Simulation summary

- Zn$_4$B$_6$O$_{12}$Te (space group I$\bar{4}$3m): r2SCAN electron effective mass for density of states calculations 0.44 m0, N$_C$ (300 K) 7.3e+18 cm⁻³, ΔE to next CB 1.21 eV, m$_h$* 4.5 m0, m*$_{DOS}$,h 12 m0, effective density of states in the valence band at 300 K 1.1e+21 cm⁻³
- C10H5BrCl2N2 (space group P21): r2SCAN+rVV10 electron effective mass for density of states calculations 6.7 m0, N$_C$ (300 K) 4.3e+20 cm⁻³, ΔE to next CB 0.17 eV, m$_h$* 4.3 m0, m*$_{DOS}$,h 5.2 m0, effective density of states in the valence band at 300 K 2.9e+20 cm⁻³
- CuFeI2Cl2 (space group C2): r2SCAN+U+rVV10 electron effective mass for density of states calculations 8.1 m0, N$_C$ (300 K) 5.7e+20 cm⁻³, separation between the lowest conduction band and the next one of the same spin 0.23 eV, m$_h$* 2.7 m0, m*$_{DOS}$,h 5.4 m0, effective density of states in the valence band at 300 K 3.1e+20 cm⁻³
- Cs2Na3Br5 (space group C2/m): r2SCAN+rVV10 electron effective mass for density of states calculations 0.36 m0, N$_C$ (300 K) 5.5e+18 cm⁻³, ΔE to next CB 1.19 eV, m$_h$* 3.0 m0, m*$_{DOS}$,h 4.7 m0, effective density of states in the valence band at 300 K 2.6e+20 cm⁻³
- Cs2KEuF6 (space group P-1): r2SCAN electron effective mass for density of states calculations 20 m0, N$_C$ (300 K) 2.2e+21 cm⁻³, separation between the lowest conduction band and the next one of the same spin 4.40 eV, separation between E$_c$↑ and E$_c$↓ 3.73 eV, m*$_{DOS}$,h 35 m0, effective density of states in the valence band at 300 K 5.1e+21 cm⁻³
- CaMg$_{14}$CrO$_{16}$ (space group Pmmm): r2SCAN+U electron effective mass for density of states calculations 0.40 m0, N$_C$ (300 K) 6.3e+18 cm⁻³, separation between the lowest conduction band and the next one of the same spin 0.54 eV, separation between E$_c$↑ and E$_c$↓ 0.33 eV, m$_h$* 6.5 m0, m*$_{DOS}$,h 5.1 m0
- Li2IrCl6 (space group Pnnm): r2SCAN electron effective mass for density of states calculations 1.0 m0, N$_C$ (300 K) 2.7e+19 cm⁻³, separation between the lowest conduction band and the next one of the same spin 0.16 eV, separation between E$_c$↑ and E$_c$↓ 2.43 eV, m$_h$* 2.7 m0, m*$_{DOS}$,h 4.4 m0
- AcCl3 (space group P63/m): r2SCAN+rVV10 electron effective mass for density of states calculations 0.85 m0, N$_C$ (300 K) 2e+19 cm⁻³, ΔE to next CB 0.58 eV, m$_h$* 2.7 m0, m*$_{DOS}$,h 6.5 m0, effective density of states in the valence band at 300 K 4.2e+20 cm⁻³
- CuPO$_4$ (space group I$\bar{4}$): r2SCAN electron effective mass for density of states calculations 6.1 m0, N$_C$ (300 K) 3.8e+20 cm⁻³, m$_h$* 2.3 m0, m*$_{DOS}$,h 4.4 m0, effective density of states in the valence band at 300 K 2.3e+20 cm⁻³, energy separation between the two highest valence bands 0.00 eV
- C$_{16}$H$_{16}$N$_2$O$_5$Zn (space group P$\bar{1}$): r2SCAN+rVV10 electron effective mass for density of states calculations 13 m0, N$_C$ (300 K) 1.2e+21 cm⁻³, ΔE to next CB 0.00 eV, m$_h$* 25 m0, m*$_{DOS}$,h 19 m0, effective density of states in the valence band at 300 K 2e+21 cm⁻³
- Sr2RhO3 (space group Immm): r2SCAN electron effective mass for density of states calculations 4.1 m0, N$_C$ (300 K) 2.1e+20 cm⁻³, separation between the lowest conduction band and the next one of the same spin 0.15 eV, m$_h$* 0.80 m0, m*$_{DOS}$,h 4.7 m0, effective density of states in the valence band at 300 K 2.5e+20 cm⁻³
- RaTi(BO$_3$)$_2$ (space group R$\bar{3}$m): r2SCAN electron effective mass for density of states calculations 4.7 m0, N$_C$ (300 K) 2.5e+20 cm⁻³, ΔE to next CB 0.33 eV, m$_h$* 1.6 m0, m*$_{DOS}$,h 2.2 m0, effective density of states in the valence band at 300 K 8.3e+19 cm⁻³
- TlNpSnBr$_6$ (space group P$\bar{3}$1c): r2SCAN+rVV10 electron effective mass for density of states calculations 14 m0, N$_C$ (300 K) 1.3e+21 cm⁻³, separation between the lowest conduction band and the next one of the same spin 0.00 eV, separation between E$_c$↑ and E$_c$↓ 0.62 eV, m*$_{DOS}$,h 13 m0, effective density of states in the valence band at 300 K 1.2e+21 cm⁻³
- SrMgSbF (space group P4/nmm): r2SCAN electron effective mass for density of states calculations 0.35 m0, N$_C$ (300 K) 5.3e+18 cm⁻³, ΔE to next CB 0.90 eV, m$_h$* 0.54 m0, m*$_{DOS}$,h 6.2 m0, effective density of states in the valence band at 300 K 3.9e+20 cm⁻³
- Ti2V4O9 (space group P-3c1): r2SCAN+U electron effective mass for density of states calculations 13 m0, N$_C$ (300 K) 1.1e+21 cm⁻³, separation between the lowest conduction band and the next one of the same spin 0.00 eV, m$_h$* 3.6 m0, m*$_{DOS}$,h 4.1 m0, effective density of states in the valence band at 300 K 2.1e+20 cm⁻³
- K$_2$LiScBr$_6$ (space group Fm$\bar{3}$m): r2SCAN+rVV10 electron effective mass for density of states calculations 9.3 m0, N$_C$ (300 K) 7.1e+20 cm⁻³, ΔE to next CB 0.00 eV, m$_h$* 1.4 m0, m*$_{DOS}$,h 5.9 m0, effective density of states in the valence band at 300 K 3.6e+20 cm⁻³